Simulation summary

F₆HfLi₂(11-20) surface [P-31m] (7.5-Å-thick slab) was studied in SevenNet-l3i5 (machine-learned potential), where its surface energy equals 0.85 J/m².

BiIn₂Sb(010) surface [P2₁/m] (9.7-Å-thick slab) was studied in DFT (LDA) (remark: doubtful: it includes the strain energy of another functional's geometry), where its surface energy equals 0.55 J/m².

The (010) surface of CoNiGe2 [Pmc21] (6.0 Å film) was studied in DFT (PBE), where its surface energy equals 1.80 J/m².

The (001) surface of rock-salt MgSe [Fm-3m] (13.6 Å film) was studied in DFT (r2SCAN), where its surface energy equals 0.40 J/m².